{"compound": "H2S/a-HfO2 with 6.7 surface OH groups per nm²", "system": "associative (non-dissociative) adsorption at 0.84 nm⁻²", "method": "r2SCAN+rVV10", "remark": "one small patch, and a learned potential made the glass", "shortest bond from adsorbate S to surface Hf [Å]": 3.04, "largest change in S-H bond length on adsorption [Å]": 0.012}
{"compound": "amorphous InGaZnO4", "system": "Zn atom (bonded to 5 O; 2.98 Å from the defect) at an O vacancy holding two H (charge +2; as one H on metal and a hydroxyl; the missing O was bonded to 3 In and 1 Ga; nearest metals In at 2.1 Å, In at 2.2 Å, Ga at 2.3 Å, In at 2.4 Å and Ga at 3.4 Å)", "method": "LAK on r2SCAN geometries", "remark": "such values missed their lab check; a learned potential made the glass", "nuclear quadrupole coupling constant C_Q of ⁶⁷Zn [MHz]": -12.4}
{"compound": "diamond cubic Si", "space_group": "Fd-3m", "system": "Pt on Si's site next to interstitial H, net spin 1 μB at charge 0 and 0 μB at charge -1", "method": "HISS", "remark": "the spin is unsure; such values missed their lab check", "E_em^vert (e⁻ capture, initial q = 0) [eV]": 0.42, "vertical optical transition energy for electron ionization at q = -1 [eV]": 0.74, "vertical emission energy for recombination of a valence band hole with the defect in charge state -1 [eV]": 0.68, "E_opt (vertical), hole photoionization to the valence band from charge 0 [eV]": 1.01}
{"compound": "wurtzite AlN with Zn on 16.7% of the cation sites and Si on 16.7% of the cation sites", "system": "stress-free, one quasi-random Al32Zn8Si8N48 cell", "method": "r2SCAN+rVV10", "volume/cation [Å^3]": 20.77, "c/a ratio": 1.613, "average internal parameter u": 0.3792}
{"compound": "rutile SnO2", "space_group": "P42/mnm", "system": "Na on Sn's site, charge -3, no free-carrier scattering, averaged over directions", "method": "r2SCAN + T-matrix and Boltzmann transport", "remark": "this method missed its lab check on dopants that give free carriers; the defect's scattering is probably a little low; the change in the bonds probably reaches beyond the atoms calculated", "defect concentration for a 10% reduction in lattice thermal conductivity at room temperature [cm^-3]": 2.1e+19, "defect concentration for a 50% reduction in lattice thermal conductivity at room temperature [cm^-3]": 3.1e+20}
{"compound": "CH2NH2(a) → CHNH2(a) + H(a) on the Mo(111) facet", "method": "rev-vdW-DF2", "remark": "not checked against measurements", "energy change of the surface reaction, each species adsorbed on its own [eV]": 0.00}
{"compound": "the gas-phase reaction GeCl4(NH3) → GeCl4 + NH3", "method": "ωB97M-V//PBE0-D3(BJ)", "remark": "not checked against measurements", "enthalpy of bond dissociation at 298 K [kJ mol⁻¹]": 15.3, "ΔG_r at 298 K and 1 bar [kJ mol⁻¹]": -26, "ΔG_r at 500 K and 1 bar [kJ mol⁻¹]": -54, "ΔG_r at 700 K and 1 bar [kJ mol⁻¹]": -81}
{"compound": "baddeleyite (ZrO2)", "system": "Sn on the Zr site (SnZr), neutral charge state, defect density 1×10²⁰ cm⁻³", "method": "PBEsol (partly with r2SCAN force constants) + T-matrix and Boltzmann transport", "remark": "the same calculation in r2SCAN missed its lab check; the host's anharmonic force constants fit less well than usual", "defect contribution to the mean phonon scattering rate at 1.5 THz [ns⁻¹]": 0.98, "defect contribution to the mean phonon scattering rate at 2 THz [ns⁻¹]": 3.6, "defect contribution to the mean phonon scattering rate at 3 THz [ns⁻¹]": 34, "defect contribution to the mean phonon scattering rate at 4 THz [ns⁻¹]": 31, "defect contribution to the mean phonon scattering rate at 6 THz [ns⁻¹]": 21, "defect contribution to the mean phonon scattering rate at 8 THz [ns⁻¹]": 41}